{"compound": "clean Si(111)-2x2, adatom model", "system": "reaction GeH3Cl(g) → GeH3* + Cl* (dissociative adsorption; GeH3 goes to the Si rest atom and Cl to the Si adatom) at an adatom and the nearest rest atom (bare Si and bare Si), surface supercell of 1.54 nm²", "method": "HSE06-D3(BJ)//r²SCAN+rVV10", "remark": "not checked against measurements", "adsorption energy before reaction (negative if bound) [eV]": -0.47, "reaction energy (from the separated reactants to the product) [eV]": -2.74}
{"compound": "wurtzite AlN", "system": "Ge_Al–Be_Al center, charge 0, atom: Ge with 4 N at 1.86 to 1.89 Å, part of the defect", "method": "PBEsol ΔSCF on r²SCAN geometries", "remark": "such values missed their lab check", "core-level Ge 2p binding-energy shift (relative to Ge on Al's site at charge +1) [eV]": -0.60}
{"compound": "GaP:Ge (F-43m, N_Ge = 7.7×10²⁰ cm⁻³, 3.12% of P sites)", "system": "neutral dopants in a periodic supercell, undoped r2SCAN lattice parameters, without SOC", "method": "TASK on r²SCAN geometries", "remark": "the same calculation in HSE06 missed its lab check", "optical effective mass of the holes [m_e]": 0.442, "unscreened plasma energy [eV]": 1.55}
{"compound": "bare monoclinic ZrO2(-111)", "system": "surface Zr atom (bonded to 6 O, and to O of the adsorbate; 1.3 Å below the adsorbate-free surface's top heavy atom) beside intact adsorbed AlMe2(OiPr), coverage 0.75 per nm²", "method": "r²SCAN on r²SCAN+rVV10 geometries", "Bader charge of Zr (ground state) [e]": 2.66, "Bader charge of Zr (with the core hole, counting its charge) [e]": 2.71}
{"compound": "amorphous indium gallium zinc oxide with an atomic ratio of In:Ga:Zn = 1:2:1", "system": "O atom (bonded to 2 Ga and 1 Zn; 3.24 Å from the defect) at interstitial H (charge -1; as H on metal; nearest metals Zn at 1.6 Å, Ga at 1.9 Å, Ga at 3.0 Å, Ga at 3.1 Å and Ga at 3.2 Å)", "method": "r2SCAN", "remark": "such values missed their lab check; a learned potential made the glass; usually not the lowest form at this charge", "quadrupole coupling C_Q of ¹⁷O [MHz]": 5.14, "field-gradient asymmetry η": 0.43}
{"compound": "V_O in a-In-Si-O (In:Si = 5:1)", "method": "r2SCAN", "remark": "a learned potential made the glass; not checked against measurements; the RPA puts such levels lower in energy; leaves out sites that trap nothing; some of its traps are shallow in r2SCAN, and may ionise in a larger cell", "standard deviation over sites of the transition level (+2/0) [eV]": 0.51, "standard deviation over sites of the transition level (+2/0, after any downhill hop at each charge) [eV]": 0.46, "standard deviation over sites of the transition level (+2/0, with both charges kept at one site) [eV]": 0.53}
{"compound": "O vacancy near the amorphous La₂O₃/amorphous HfO₂ interface", "system": "2.2 Å from interface 2 in a-HfO₂, coordinated by 4 Hf", "method": "TASK", "remark": "one site in one model; the same calculation in HSE06 missed its lab check", "effective correlation energy U (charge 0) [eV]": 0.84, "effective correlation energy U (charge -1) [eV]": 0.06}
{"compound": "free-standing single-layer hexagonal BN", "system": "one impact of a neutral 25 eV Ne atom, normal incidence on a 0 K slab, aimed 0.1 Å off the highest B, the path missing an B at the top by 0.10 Å and an N at the top by 1.38 Å, z measured downward from the host's highest atom, negative above it", "method": "r²SCAN molecular dynamics", "remark": "one trajectory, not a mean", "depth of the projectile (at 0.8 fs) [Å]": -3.02, "depth of the projectile (at 5 fs) [Å]": -2.37, "depth of the projectile (at 9.3 fs) [Å]": -1.73, "depth of the projectile (at 14.5 fs) [Å]": -1.02, "depth of the projectile (at 16.4 fs) [Å]": -0.85, "depth of the projectile (at 34.2 fs) [Å]": -1.09}
{"compound": "the aqueous cleavage of the Si-H bond of Si(OH)3-H by water (helped by H3PO4)", "system": "3 further explicit waters, etchant at 1 mol/L, associative path", "method": "ωB97M-V/SMD//B3LYP-D4", "remark": "this method missed its lab check; in ωB97M-V/SMD it lies below a neighboring minimum, so is no barrier from that side", "Gibbs energy of the first transition state relative to the separated reactants (Si-O forms, 25 °C) [kJ/mol]": 57.6}
{"compound": "amorphous indium gallium zinc oxide with an atomic ratio of In:Ga:Zn = 4:2:3", "system": "O atom (neighbours Zn at 2.03 Å (which has 4 O), Zn at 2.09 Å (4 O), In at 2.10 Å (6 O), In at 2.20 Å (6 O)), quenched sample no. 5, free of defects, convolved with a 1 eV broadening function, energies calibrated on the observed peak of ZnO", "method": "r²SCAN with a full core hole", "remark": "such values missed their lab check; a learned potential made the glass", "onset of the O K-edge absorption (where the cross-section reaches 0.25 Mb) [eV]": 531.78, "centroid of the O K-edge absorption (over 528 to 548 eV) [eV]": 538.24, "peak energy of the O K-edge absorption (1st of 2 peaks) [eV]": 533.8, "peak energy of the O K-edge absorption (2nd of 2 peaks) [eV]": 538.2}
{"compound": "amorphous gallium zinc oxide with an atomic Ga:Zn ratio of 2:1", "system": "Ga atom (bonded to 5 O; 3.48 Å from the defect) at interstitial H (charge -1; as H on metal; nearest metals Zn at 1.6 Å, Zn at 1.7 Å, Zn at 2.8 Å, Ga at 3.0 Å and Zn at 3.1 Å)", "method": "r2SCAN", "remark": "not checked against measurements; a learned potential made the glass; usually not the lowest form at this charge; without the cell's charged background, about 0.2 eV higher per unit of positive charge; with the core hole its sign may differ", "initial-state Ga 1s binding-energy shift (relative to its element's mean in the defect-free film) [eV]": -0.33, "initial-state Ga 1s binding-energy shift (relative to the same atom without the defect) [eV]": -0.13}
{"compound": "Si–O bond cleavage in water of the SiON model cluster Si(NH₂)₃–OSiH₃ by OH⁻ accompanied by N(CH₃)₄⁺", "system": "reactants plus 3 explicit H2O, preformed etchant complex conc. 1 M, associative mechanism", "method": "LC-ωPBE-D3(BJ)/SMD//B3LYP-D4", "remark": "this method missed its lab check", "Gibbs energy barrier at 25 °C (largest rise from the reactants or any minimum reached first) [kJ/mol]": 59.7, "log10 of the Eyring rate per bond in s⁻¹ (25 °C, 1 mol/L of preassociated etchant)": 2.3}
{"compound": "amorphous gallium zinc oxide with an atomic Ga:Zn ratio of 5:1", "system": "Zn atom (bonded to 4 O; 3.55 Å from the defect) at an O vacancy with one H 3.9 Å away (charge +1; as H on metal; the missing O was bonded to 3 Ga; the metals nearest to the vacant site are Ga at 1.8 Å, Ga at 2.1 Å, Ga at 2.4 Å, Ga at 2.9 Å and Ga at 3.2 Å)", "method": "r2SCAN", "remark": "not checked against measurements; a learned potential made the glass; without the cell's charged background, about 0.2 eV higher per unit of positive charge; with the core hole its sign may differ", "initial-state Zn 1s binding-energy shift (relative to its element's mean in the defect-free film) [eV]": 0.51, "initial-state Zn 1s binding-energy shift (relative to the same atom without the defect) [eV]": 0.11}
{"compound": "pristine Ta(110)", "system": "ordered monolayer of the carboxylic acid C13H26O2 (R-COOH → RCOO* + ½ H2, R = dodecyl)", "method": "BEEF-vdW on rev-vdW-DF2 geometries", "remark": "not checked against measurements; a small difference, which magnifies errors; at one density or more, a carboxylate has bent over, and binds through its carbon too", "reaction energy per added molecule (on going from 3.72 to 4.35 per nm², negative if favourable) [eV]": -2.9, "reaction energy per added molecule (on going from 4.35 to 5.21 per nm², negative if favourable) [eV]": -2.7}
{"compound": "silicon adatom on molybdenum (100)", "method": "transition-state theory on r²SCAN+rVV10 with PBEsol's prefactor", "remark": "this method missed its lab check on barriers; the slab's magnetism may be an artefact", "rate per path of hopping in the easiest direction (25 °C) [s⁻¹]": 9.7e-16, "rate per path of hopping in the easiest direction (100 °C) [s⁻¹]": 3.9e-10, "rate per path of hopping in the easiest direction (250 °C) [s⁻¹]": 0.00098, "rate per path of hopping in the easiest direction (400 °C) [s⁻¹]": 3.4}
{"compound": "zinc adatom on ruthenium (0001)", "method": "r²SCAN+rVV10", "remark": "the program warned about an electronic state", "distance to the nearest Ru atom (at the easiest hop's saddle) [Å]": 2.47, "height above the clean surface's outermost atom (at the easiest hop's saddle) [Å]": 2.01, "Bader charge (at the easiest hop's saddle) [e]": 0.23, "magnitude of its Hirshfeld spin moment (at the easiest hop's saddle) [μB]": 0.00}
{"compound": "anatase TiO2 (I41/amd) with Cl on 3.12% of the O sites (1.8×10²¹ cm⁻³)", "system": "periodic array of neutral dopants, at the undoped r2SCAN lattice, site symmetry m, no spin-orbit coupling", "method": "TASK on r²SCAN geometries", "remark": "not checked against measurements", "Fermi level above the conduction band edge (undoped host with as many electrons in rigid bands) [eV]": 0.431, "density of states at the Fermi level (undoped host with as many electrons in rigid bands) [per eV per cm³]": 8.7e+21}
{"compound": "W(110) with one threefold-site O atom per two top-layer W atoms (2×1 periodicity)", "system": "Hf atom (in C6H18HfN3; bonded to 3 N, and to 2 O of the surface) of the adsorbed product of the step Hf(NMe2)4 → Hf(NMe2)3* + NMe2*, surface coverage 0.88 nm⁻²", "method": "r²SCAN ΔSCF on r²SCAN+rVV10 geometries", "remark": "not checked against measurements; the product may have lower forms; less sure for a transition metal in a compound", "core-level Hf 4f7/2 binding-energy shift (relative to Hf bonded to 4 N in gaseous Hf(NMe2)4, after adding the adsorbate-free surface's work function) [eV]": 0.51, "initial-state part of the Hf 4f7/2 shift (relative to Hf bonded to 4 N in gaseous Hf(NMe2)4, after adding the adsorbate-free surface's work function) [eV]": 2.40, "final-state (screening) part of the Hf 4f7/2 shift (relative to Hf bonded to 4 N in gaseous Hf(NMe2)4, after adding the adsorbate-free surface's work function) [eV]": -1.89}
{"compound": "amorphous indium zinc oxide with an atomic In:Zn ratio of 1:3", "system": "Zn atom (bonded to 4 O; 3.99 Å from the defect) (the higher in coupling of 2 such) at an O vacancy with one H 3.9 Å away (charge -1; as H on metal; the missing O was bonded to 1 In and 3 Zn; the metals nearest to the vacant site are Zn at 1.5 Å, Zn at 1.7 Å, Zn at 1.8 Å, Zn at 2.6 Å and Zn at 2.9 Å)", "method": "LAK on r²SCAN geometries", "remark": "such values missed their lab check; a learned potential made the glass; metals trap two of the electrons, and in HSE06 such forms are almost never as stable as charge +1", "quadrupole coupling C_Q of ⁶⁷Zn [MHz]": -18.8}
{"compound": "Q³ α-cristobalite SiO₂(101) surface (4.9 SiOH nm⁻²)", "system": "band of the bend of OH bonded to Hf and Si (mixed with the Si-O stretch of OH bonded to Si; one mode per cell) at the reacting site before the step O-Hf(OMe)3* → O-HfH(OMe)2* + H2C=O (earlier: Hf(OMe)4 monomer binds at O-H and loses OMe as MeOH), simulation cell of 1.6 nm²", "method": "PBEsol", "remark": "not checked against measurements; rough, from few k-points", "infrared intensity (per cell, summed over both in-plane directions) [km/mol]": 140}
{"compound": "elementary step AlH(CH₃)₂(ads) → Al(CH₃)₂(ads) + H(ads) on NiAl(110) terminated by both Al and Ni, at a 1-dimethylamino-2-propoxide precoverage of 2.4 nm⁻²", "system": "1.64 nm² cell, dmap: 1-dimethylamino-2-propoxide", "method": "optB88-vdW//rev-vdW-DF2", "remark": "the same calculation in rev-vdW-DF2 missed its lab check on clean surfaces' barriers; the layer rearranges into a higher form than its reference, and a lower one may exist; an adsorbed state may be short-lived; the layer has a lower arrangement that the search missed; only an estimate, as no saddle converged; the top lies below the separated reactants or products", "activation barrier from the adsorbed reactant [eV]": -0.05}
{"compound": "the first transition state in the aqueous cleavage of the In-O bond of InF2(H2O)-OIn(OH)2(H2O) (a cluster model of In2O3) by H2O2 (keeping its O-O bond)", "system": "3 further explicit waters, etchant at 1 mol/L, a path on which the metal first binds the new group; at this point: In-O forms", "method": "ωB97M-V/SMD//B3LYP-D4", "In-O Wiberg bond order (bond to the leaving group)": 0.38, "intrinsic atomic orbital charge on the central In [e]": 1.63, "intrinsic atomic orbital charge on the leaving O [e]": -0.90, "In-O Wiberg bond order (forming bond)": 0.07}
{"compound": "ordered AlSb₀.₅As₀.₅", "space_group": "P4̄m2", "system": "Er_Al, chemically ordered alloy, growth conditions giving the lowest formation energy, Δμ(Er) = -2.35 eV, Δμ(Al) = 0 eV with respect to elemental Er and Al", "method": "r²SCAN+rVV10 with HSE06 band edges", "remark": "the defect may not keep this charge in a larger cell; the guest's 4f shell is frozen; not checked against measurements", "formation energy with Fermi level at valence band top (charge +2) [eV]": 2.90, "formation energy with Fermi level at valence band top (charge +1) [eV]": 2.31, "formation energy with Fermi level at valence band top (charge -1) [eV]": 3.79}
{"compound": "gaseous WCl5(NiPr2)", "system": "name: pentachloro(diisopropylamido)tungsten", "method": "binary-encounter-Bethe (BEB) theory on G0W0 levels//ωB97X-D3(BJ)", "remark": "not checked against measurements", "peak total electron-impact ionization cross section [Å²]": 42.2, "electron energy at the peak of the ionization cross section [eV]": 70}
{"compound": "Ru(EtCp)2 adsorbed on bare β-Mo2N(001)", "system": "associative (non-dissociative) adsorption at 0.69 nm⁻²", "method": "r²SCAN+rVV10", "remark": "partly dissociated, with a bond stretched by over 18%; the surface is metastable, as it has a lower form", "net Bader charge on the adsorbate [e]": -1.55, "work function change on adsorption [eV]": -0.47}
{"compound": "m-HfO₂", "system": "v_O–S_O center, O sites with 3 Hf ligands, mean bond length 2.08 Å, and 3 Hf ligands, mean bond length 2.08 Å, net spin moment 1 μB when the charge is -1 and 0 μB when it is -2", "method": "HSE06", "remark": "it has rearranged away from the named sites; one charge is never the lowest (negative U)", "mass-weighted displacement ΔQ between the charge states (-1/-2) [amu^½ Å]": 2.99, "largest displacement of an atom between the charge states (-1/-2) [Å]": 0.12}
{"compound": "aqueous [Hf(C6H8N3O2)(OH)3(H2O)]", "system": "capped octahedral, singlet, ligand bound by 1 amine N, 1 carboxyl O and 1 ring N, protonated at ring N; ligand, in any protonation state: L-histidinate", "method": "B3LYP-D4/C-PCM with no outer waters", "bond length from Hf to the ligand's carboxyl O [Å]": 2.223, "bond length from Hf to the ligand's amine N [Å]": 2.388, "bond length from Hf to the ligand's ring N [Å]": 2.393, "shortest bond length from Hf to hydroxide [Å]": 2.045, "longest bond length from Hf to hydroxide [Å]": 2.054, "bond length from Hf to water [Å]": 2.393}
{"compound": "BiSbTe₃", "space_group": "P2/m", "system": "Mg_Sb, ordered alloy, chemical potentials referenced to the elemental phases", "method": "rev-vdW-DF2 with HSE06 band edges", "remark": "an unsure finite-size correction; not checked against measurements", "formation energy with Fermi level in mid gap [eV]": -1.38, "most stable charge with Fermi level in mid gap [e]": -1}
{"compound": "Rh", "space_group": "Fm3̄m", "system": "ruthenium atoms randomly occupying rhodium lattice sites, N_defects/N_sites = 5.8/100", "method": "LDA on PBEsol geometries", "density of states at the Fermi level [states/(eV atom)]": 1.2}
{"compound": "Be/Si co-substituted AlN in the layered hexagonal phase, kept flat, with cation-site fractions of 8.33% and 8.33%, respectively", "system": "zero external stress, random alloy modelled by one Al₄₀Be₄Si₄N₄₈ SQS", "method": "r²SCAN+rVV10", "remark": "not checked against measurements", "lattice constant a [Å]": 3.238, "lattice constant c [Å]": 4.163}
{"compound": "H_i defect in amorphous In-Hf-Zn oxide, cation ratio In:Hf:Zn = 3:1:2", "system": "145-atom cell, configuration 5", "method": "DD-PBE0", "remark": "a learned potential made the glass; the activation energy is too high, to judge by measurements on In-Ga-Zn oxides", "long-range migration barrier from the deepest site (charge +1) [eV]": 1.29}
{"compound": "Si2N2O", "space_group": "Cmc21", "system": "B on Si's site next to P on Si's site, in its lowest form at each charge", "method": "r2SCAN", "remark": "not checked against measurements", "relaxation volume (charge +1, Fermi level at the valence band top) [Å³]": -17.6, "relaxation volume (charge +1, Fermi level at the conduction band bottom) [Å³]": -6.9}